Simulation summary

Crystal & Space group & System & Functional & Remark & Result \\
\hline
hexagonal HfCo$_6$Ge$_6$ & P6/mmm & +0.8% isotropic strain within the (10-10) plane & r2SCAN+rVV10 & - & density of states within about 0.4 eV of the Fermi energy 0.585 states/eV per atom \\
orthorhombic BaBF$_5$ & Pmn2$_1$ & +0.5% isotropic strain within the (001) plane & HSE06 & - & theoretical bandgap energy 9.8 eV \\
orthorhombic SnSi$_2$O$_6$ & C222 & +1.2% isotropic strain within the (001) plane & rigid-ion Morse (force field) & - & ΔE vs. the undeformed cell 1.415 meV/atom; average in-plane stress (tensile positive) 1.123 GPa \\
tetragonal Pd$_6$Si & P4/mmm & pressurized to 6 GPa & HSE06 & - & theoretical bandgap energy 0.0 eV \\
orthorhombic SrIrPd & Imma & at the lattice parameters of SrIrNi & PBEsol & - & bulk modulus B$_0$ 196 GPa \\
Pb3CdS4 & R-3m & - & PET-OMAD-S (machine-learned potential) & - & bulk modulus B$_0$ 60 GPa \\
Co3Pt2Cu & C2/m & - & r2SCAN & - & net magnetization 1.1 μB/atom \\
rhombohedral Zr$_3$Ti$_3$Ir$_2$ & R32 & - & r2SCAN+rVV10 & - & density of states within about 0.2 eV of the Fermi energy 1.162 states/eV per atom \\
TaNi7 & C2/m & spins ferromagnetic & PBEsol & - & ΔH$_f$ -0.2 eV/atom \\
orthorhombic Ti$_4$Ga$_3$Al & Pmm2 & - & MS-B86bl & - & density of states within about 0.2 eV of the Fermi energy 0.735 states/eV per atom \\
monoclinic MnIrO$_4$ & C2/m & - & MS-B86bl & doubtful: it includes the strain energy of another functional's geometry & total energy with respect to the P21 structure 0.94 meV/atom \\
tetragonal Fe$_2$NiPd & P4/nmm & - & PBEsol & without LO-TO splitting & maximum zone-center phonon frequency (no LO-TO splitting) 303 cm⁻¹ \\
orthorhombic WMoO$_6$ & Cmmm & - & MACE-MPA-0 (machine-learned potential) & - & average volume per atom 16 Å³/atom \\
orthorhombic AgCu$_2$O$_4$ & Imma & -1.5% isotropic strain within the (010) plane & LDA & - & density of states within about 0.4 eV of the Fermi energy 0.477 states/eV per atom \\
NaAu3MnTe4 & P-43m & - & r2SCAN & - & density 7.201 g/cm^3; mean NN distance 2.729 angstrom; lattice parameter a 6.479 angstrom; average Mn-site bond length (4 nearest neighbors) 2.666 angstrom \\
cubic BaCrF$_6$ & Fm-3m & at the lattice parameters of SrCrF$_6$ & PBEsol & - & density of states within about 0.2 eV of the Fermi energy 0.959 states/eV per atom; near-E$_F$ spin polarization 100 %; largest atomic spin magnetic moment 1.653 μ_B \\